InO (indium monoxide) (I4/mmm) by r2SCAN → heat of formation -1.55 eV per atom
BaMgBiH (P4/nmm) by r2SCAN → heat of formation -0.79 eV per atom